aqueous-phase rupture of the Si–O linkage by H$_3$PO$_4$ in gallium silicate modeled as the cluster Si(OH)$_3$-OGa(OH)$_2$(H$_2$O) (3 additional explicit H₂O, etchant at 1 mol L⁻¹, associative reaction path) was studied in ωB97M-V/SMD//B3LYP-D4 (remark: this method missed its lab check; includes the metal's uptake of water; the metal may hold too few waters; forms with a further bridge, which can be much lower, were left out), where its E$_{el}$(TS1, Si-O formation) − E$_{el}$(separated reactants) equals -54.3 kJ mol⁻¹ and its E$_{elec}$ rel. to isolated reactants (INT, adduct) equals -73.4 kJ mol⁻¹.
Within DFT-HSE06, Pb$_{\mathrm{Bi}}$ in BiSbTe$_3$ in P2/m, No. 10 (atomically ordered alloy) (remark: this method missed its lab check) is found to have a maximum stable charge state of 0.00 e and a lowest stable charge state of -1 e.
Within G0W0@ωB97X-D3(BJ)//ωB97X-D3(BJ), gaseous GaH2(OH) (name: dihydrido(hydroxo)gallium) (remark: not checked against measurements) is found to have an E$_B$ of occupied level 2 (numbered from the HOMO, degenerate levels grouped) of 11.7 eV, an E$_B$ of occupied level 3 (numbered from the HOMO, degenerate levels grouped) of 12.3 eV, an E$_B$ of occupied level 4 (numbered from the HOMO, degenerate levels grouped) of 14.7 eV, an E$_B$ of occupied level 5 (numbered from the HOMO, degenerate levels grouped) of 17.0 eV, an E$_B$ of occupied level 6 (numbered from the HOMO, degenerate levels grouped) of 26.7 eV and an E$_B$ of occupied level 7 (numbered from the HOMO, degenerate levels grouped) of 30.5 eV.
Within r2SCAN+SOC + Boltzmann transport, YCoGe$_2$ in Cmcm, No. 63 (remark: the same calculation in r2SCAN missed its lab check) is found to have an electron mean free path λ along a at 295 K, from the ρλ product and the phonon-limited resistivity of 6.59 nm, an EMFP at 295 K, ∥ b (ρλ product / phonon-limited resistivity) of 6.03 nm, an EMFP at 295 K, ∥ c (ρλ product / phonon-limited resistivity) of 6.61 nm, a λ$_e$ along a (current-weighted, T = 295 K) of 6.96 nm, a current-weighted electron mean free path along the b axis at 295 K of 6.40 nm and a current-weighted electron mean free path along the c axis at 295 K of 6.79 nm.
The (Ta$_{\mathrm{Hf}}$–H$_{\mathrm{i}}$) defect complex in hafnium zirconate in Pc, No. 7 (spin state with total moment 1 μB for defect charge +1 and 0 μB for defect charge 0, metastable form of the defect at charge +1) was studied in HISS (remark: one charge is never the lowest (negative U)), where its ΔQ (+1/0) equals 4.60 amu^½ Å and its maximum ionic displacement between the +1 and 0 charge states equals 0.96 Å.
Within r2SCAN with semicore states, an O atom (bonded to 3 Ga at 1.86 to 1.97 Å) in a-In-Ga-O (cation ratio In:Ga = 1:2) (no defects, quench #6) (remark: such values missed their lab check; a learned potential made the glass) is found to have a ¹⁷O quadrupole coupling C_Q (eQV_zz/h) of 5.45 MHz.
Within harmonic transition-state theory on r2SCAN+rVV10//rev-vdW-DF2, N$_2$O(ads) → N$_2$(ads) + O(ads) on Ir(111) with 1.9 nm⁻² of preadsorbed hexafluoroacetylacetonate (1.61 nm² cell, hfac: hexafluoroacetylacetonate) (remark: the same calculation in rev-vdW-DF2 missed its lab check on clean surfaces' barriers) is found to have a log10(k$_f$/s⁻¹) at 200 °C of 11.6, a log10(k$_f$/s⁻¹) at 300 °C of 11.9, a log10(k$_f$/s⁻¹) at 400 °C of 12.2, a log10 k$_b$ (s⁻¹ per site, unit coverages) at 300 °C of -7.7 and a log10 of the unblocked reaction probability per gas-surface encounter at 300 °C (no blocking by the layer) of 0.0.
Within harmonic transition-state theory on r2SCAN+rVV10//rev-vdW-DF2, NH$_3$* → NH$_2$* + H* on the Si/Ti-terminated C54-TiSi$_2$(131) surface (lattice parameters a < b < c) (remark: the same calculation in rev-vdW-DF2 missed its lab check on barriers) is found to have a log10(k$_f$/s⁻¹) at 200 °C of 2.2, a log10(k$_f$/s⁻¹) at 300 °C of 3.9, a log10(k$_f$/s⁻¹) at 400 °C of 5.2, a log10 k$_b$ (s⁻¹ per site, unit coverages) at 300 °C of 5.7 and a log10 of the fraction of gas-phase collisions with the surface that lead to reaction at 300 °C of 0.0.
Within DD-RSH-CAM, Ba$_{\mathrm{Li}}$ in ferroelectric lithium metatantalate in R3c, No. 161 (remark: this method missed its lab check) is found to have a (0/+1) thermodynamic transition level above the valence band edge of 5.91 eV and a (0/+1) thermodynamic transition level below the conduction band edge of 0.63 eV.
Within r2SCAN+rVV10, the band of the skeletal bend at Zr bonded to three N and two O (mixed with the torsion of CH3 bonded to N; skeletal bend at N bonded to two C and Zr; one mode per cell) at the reacting site after the step Hf-O-H* + Zr(NMe2)4 → Hf-O-Zr(NMe2)3* + HNMe2 (earlier: HfCl4 binds at O-H and loses Cl as HCl, then H2O replaces the grafted group's Cl with OH, releasing HCl (three times)) on (101) surface of α-cristobalite SiO$_2$ with 4.9 Q³ silanols/nm² (lateral cell size 1.6 nm²) (remark: such values missed their lab check in r2SCAN+rVV10; the product may have lower forms; less sure, as it couples to atoms that were held) is found to have a band position (harmonic approximation) of 318 cm⁻¹ and a harmonic frequency with H replaced by D of 276 cm⁻¹.
A random distribution of Ni on the Cu sublattice of copper dialuminide in I4/mcm, No. 140 (74% of Cu sites, equivalent to 24.8 per 100 total lattice sites) was studied in DFT-PBEsol, where its density ρ equals 4.56 g/cm^3 and its volume change relative to the perfect crystal with the same number of lattice sites (uncertainty at least 0.5 percentage points) equals -4.6 %.
Within DD-PBE0 on HSE06 geometries, Si-site vanadium in β-trisilicon tetranitride (charge 0, spin 1/2, about Cs symmetry, nucleus: V with 4 N at 1.84 to 1.87 Å, part of the defect and with the most spin) (remark: transition-metal guests' couplings missed their lab check; the orbital term is left out, and may be large) is found to have a vanadium-51 axial hyperfine parameter b (with A∥ = a + 2b) of 98.9 MHz.
The reaction Pd* + 2 Cl* + 2 Hhfac(g) → Pd vacancy + Pd(hfac)2(g) + 2 HCl(g) at a top Pd atom (originally bonded to 4 Cl) on α-PdCl$_2$ (110) (lateral cell area of 1.55 nm²) was studied in r2SCAN+rVV10 (remark: this method missed its lab check on which materials etch), where its ΔE$_{overall}$ per atom removed equals 3.64 eV.
Within RPBE ΔSCF on r2SCAN+rVV10 geometries, an N atom (in C2H6N; bonded to 2 C, and to 2 W of the surface) of the adsorbed product of the step SiMe3(NMe2) → SiMe3* + NMe2* on O(2×1)/W(110) with threefold-hollow adsorption at θ_O = 0.5 (adsorption density 0.88 nm⁻²) (remark: its lab check passed, but had no case like this; the product may have lower forms) is found to have a binding energy of the N 1s photoemission line (zero at the Fermi level, calibrated using one measured line) of 398.54 eV.
Sr- and Nb-codoped o-Hf$_{0.5}$Zr$_{0.5}$O$_2$ (Pca2₁), Sr at 6.25% and Nb at 12.5% of the cation sublattice (no applied stress, random alloy modelled by one Hf$_{13}$Zr$_{13}$Nb$_4$Sr$_2$O$_{64}$ SQS, single-domain, axis convention: 1 the longest axis, 3 parallel to P on the fluorite-referenced branch) was studied in DFT-HSE06 (remark: not checked against measurements), where its piezoelectric coefficient d$_{33}$ equals -0.7 pm/V, its piezoelectric coefficient d$_{31}$ equals -10.5 pm/V, its piezoelectric coefficient d$_{32}$ equals -3.4 pm/V, its piezoelectric coefficient d$_{15}$ equals -5.7 pm/V, its piezoelectric coefficient d$_{24}$ equals 10.9 pm/V and its effective piezoelectric coefficient d33,f of a clamped film along c equals -3.75 pm/V.
A C atom (bonded to 3 H and N; C-N 1.46 Å; one of 2 alike) of intact adsorbed Hf(NEtMe)4 on fluorinated monoclinic HfO2(-111), with 18.3 F per nm² (coverage 0.76 per nm²) was studied in PBEsol ΔSCF on r2SCAN+rVV10 geometries (remark: its lab check passed, but had no case like this; the surface is metastable, as it has a lower form; a bond of the surface opens), where its C 1s binding energy (referenced to the vacuum level of the adsorbate-free surface, calibrated to one measured line) equals 291.09 eV.
N replacing O near the interface of an amorphous SiO$_2$ layer on amorphous InGaZnO$_4$ (3.0 Å deep in the a-InGaZnO$_4$ layer measured from interface 1, bonded to 1 Ga, 1 In and 2 Zn) was studied in TASK (remark: one site in one model; includes a wider rearrangement of the stack; not converged with the cell's size; an unsure charge correction; its depth differs with its charge; the same calculation in HSE06 missed its lab check), where its effective correlation energy U (negative for negative-U behavior), charge state +4 equals -0.56 eV, its effective correlation energy U (negative for negative-U behavior), charge state +3 equals -0.48 eV and its effective correlation energy U (negative for negative-U behavior), charge state +2 equals -0.99 eV.
CH$_3$CH(CH$_2$)CH$_3$ surface species on a NiAl(100) slab with aluminum termination was studied in rev-vdW-DF2, where its closest C(ads)–Al(surf) contact equals 2.02 Å, its C–C bond distance in the adsorbate equals 1.53 Å and its internal C-H bond length of the adsorbate equals 1.15 Å.
an adsorbed Al monomer at a type-B step (triangular microfacet) on Re(0001) was studied in transition-state theory on RPBE with r2SCAN+rVV10's prefactor (remark: the same calculation in r2SCAN+rVV10 missed its lab check on barriers; the prefactor is assumed, and may be tenfold off), where its exchange-mediated step-descent rate per path, 25 °C equals 0.0029 s⁻¹, its exchange-mediated step-descent rate per path, 100 °C equals 3.2 s⁻¹, its exchange-mediated step-descent rate per path, 250 °C equals 9200 s⁻¹ and its exchange-mediated step-descent rate per path, 400 °C equals 770000 s⁻¹.
Within HSE06-D3(BJ)//r2SCAN+rVV10 with a ωB97M-V cluster correction, the etch step (*Ge)GeF3 + HF(g) + HF(g) → *GeH + GeF4(g) + HF(g) (HF breaking the last Ge-Ge back bond, with a second HF as the proton's relay; once the site has reacted with 2 HF) on Ge(111) with a single hydrogen atom chemisorbed on each first-layer germanium atom (periodic slab with a lateral area of 1.25 nm²) (remark: not checked against measurements; may include the relief of strain in an etched pit; other bonds change too; the product probably lies well above its usual form) is found to have an E(separated products) − E(separated reactants) of 1.29 eV.
a Ge dangling bond backed by two Si and one Ge near the interface of SiO$_2$ on relaxed Si$_{0.5}$Ge$_{0.5}$(001) (0.5 Å into the Si0.5Ge0.5 from interface 2, total charge 0, reaction: Ge• + HF → Ge-F + H) was studied in HISS + transition-state theory with a kT/h prefactor (remark: one path at one site in one model; the released atom ends up bonded, not free; not checked against measurements), where its base-10 logarithm of the zero-point-corrected forward rate in s⁻¹ at 125 °C equals -1.6, its base-10 logarithm of the zero-point-corrected forward rate in s⁻¹ at 400 °C equals 4.6, its log10 of the ZPE-corrected reverse rate constant in s⁻¹ at 125 °C equals -2.7 and its log10 of the ZPE-corrected reverse rate constant in s⁻¹ at 400 °C equals 3.9.
the gas-phase dissociative electron attachment e⁻ + Cu(acac)(py) → Cu(py) + acac⁻ (acac: acetylacetonato, py: pyridine) was studied in r2SCAN-D4//ωB97X-D3(BJ) (remark: not checked against measurements), where its thermodynamic threshold energy at 0 K equals 1.45 eV.
an isolated Ti adatom at the A step of stepped Pd(111) (square microfacet) was studied in RPBE (remark: the same calculation in r2SCAN+rVV10 missed its lab check on barriers; the adatom is metastable, as it's lower once it enters or rearranges the surface; the program warned about an electronic state; the slab's magnetism may be an artefact), where its hop barrier on the terrace at the top of the step equals 0.071 eV, its diffusion barrier for hopping along the lower step edge equals 0.629 eV, its barrier for adatom descent by rolling over the step edge, from the upper-edge site equals 1.161 eV, its additional step-edge barrier for hopping down, taken as descent saddle energy minus terrace saddle energy equals 1.089 eV and its step-descent barrier by exchange, from the upper step edge equals 0.201 eV.
Co on Hf's site in HfSiO4 in I41/amd (net spin 5 μB at charge 0 and 4 μB at charge -1) was studied in DFT-HSE06 (remark: such barriers missed their lab check, and real ones can be far lower), where its classical barrier to hole trapping by the defect in charge state -1, from configuration-coordinate curves equals 0.00 eV and its nonradiative hole capture barrier in the Marcus approximation, charge state -1 before capture equals 0.01 eV.
An ordered alloy formed by replacing 1 out of every 16 Ru atoms with Pb in ruthenium metal in P6$_3$/mmc, No. 194 (charge-neutral Ru$_{15}$Pb cell with P$\bar{6}$m2 symmetry) was studied in RPBE, where its average lattice parameter a referred to the host unit cell equals 2.768 Å and its mean c lattice constant per host cell equals 4.386 Å.
An O vacancy (charge +1; spin moment 1 μB; 3.2 Å into the amorphous HfO2 from the interface; nearest its centre are Hf at 2.1 Å, Hf at 2.2 Å and Hf at 2.4 Å) in a stack of Si(001)–HfO$_2$ interface was studied in PBEsol on HSE06 geometries (remark: atoms' shifts narrowly missed their lab check; one small model of the interface), where its initial-state O 1s core-level shift (CLS) in binding energy due to the defect for a single atom at 2.8 Å from its centre (higher in value of 2 inequivalent sites there) equals 0.33 eV, its defect-induced initial-state O 1s binding-energy shift averaged over 2 atoms 2.9 Å from the defect center equals 0.37 eV, its defect-induced initial-state O 1s core-level shift for one atom 3.0 Å from the defect center equals 0.29 eV, its defect-induced initial-state O 1s core-level shift for one atom 3.1 Å from the defect center equals 0.21 eV, its defect-induced initial-state O 1s core-level shift for one atom 3.2 Å from the defect center equals 0.29 eV and its defect-induced initial-state O 1s core-level shift for one atom 3.3 Å from the defect center equals 0.24 eV.
Within DFT-r2SCAN, an O atom (bonded to 2 In and 3 Zn; 3.85 Å from the defect) at interstitial H (charge +1; as a hydroxyl; nearest metals Ga at 2.6 Å, In at 2.7 Å, In at 2.8 Å, In at 2.9 Å and Zn at 3.3 Å) in amorphous 5:1:6 indium-gallium-zinc oxide (remark: such values missed their lab check; a learned potential made the glass) is found to have a ¹⁷O quadrupole coupling C_Q (eQV_zz/h) of 2.81 MHz and a quadrupole asymmetry parameter η of 0.21.
Within PBEsol ΔSCF on r2SCAN+rVV10 geometries, a C atom (in C7H11HfN; bonded to 3 H and N; one of 2 alike) of the adsorbed product of the step O-H* + O-Hf(C5H5)(NMe2)2* → (O)2Hf(C5H5)(NMe2)* + HNMe2 (earlier: HfCp(NMe2)3 binds at O-H and loses NMe2 as HNMe2) on surface-hydroxylated m-ZrO$_2$(001) (7.5 OH_br/nm²) (adsorption density 0.93 nm⁻²) (remark: not checked against measurements; the product may have lower forms) is found to have a shift in C 1s core-electron binding energy (CEBE) from C coordinated to 3 H and one N in an isolated HfCp(NMe2)3 molecule of -0.48 eV.
Mn$_{\mathrm{i}}$ in alpha-aluminium oxide (charge state +3, 2 unpaired electrons) was studied in DFT-PBEsol, where its smallest eigenvalue of the on-site force-constant matrix of Mn equals 35.5 eV/Å², its on-site force constant of Mn along the intermediate principal axis equals 35.5 eV/Å² and its Mn self-force constant along the stiffest principal axis equals 39.8 eV/Å².
An In atom (neighbours O at 2.08, 2.15, 2.16, 2.22 and 2.44 Å; H at 1.82 Å; nearest metal Ga at 3.03 Å; 1.82 Å from the defect) at an O vacancy holding one H (charge -1; as H on metal; the missing O was bonded to 3 In and 1 Ga; nearest metals In at 1.6 Å, Ga at 1.7 Å, In at 2.4 Å, In at 2.4 Å and Ga at 3.6 Å) in amorphous In-Ga oxide (In:Ga = 1:1) was studied in DFT-r2SCAN (remark: not checked against measurements; a learned potential made the glass; metals trap two of the electrons, and in HSE06 such forms are almost never as stable as charge +1; without the cell's charged background, about 0.2 eV higher per unit of positive charge; with the core hole its sign may differ), where its initial-state ΔBE(In 1s) vs. the In mean in the defect-free film equals 0.19 eV and its initial-state indium 1s core-electron binding energy minus that of the same atom without the defect equals -0.04 eV.
Se$_{\mathrm{Sb}}$ in indium(III) antimonide (using elemental reference phases for the atomic chemical potentials) was studied in r2SCAN+rVV10 with HSE06 band edges (remark: an unsure finite-size correction; not checked against measurements), where its formation energy with the Fermi level at midgap equals -0.74 eV and its lowest-formation-energy charge state at midgap equals 1 e.
Within DD-r2SCAN, Sb$_{\mathrm{B}}$ in zinc-blende boron monoarsenide (lowest-energy configuration for each charge state) (remark: not checked against measurements) is found to have a principal value of the isotropic elastic dipole tensor, P, for q = +1 and E$_F$ = E$_{VBM}$ (positive = expansive) of 23.2 eV.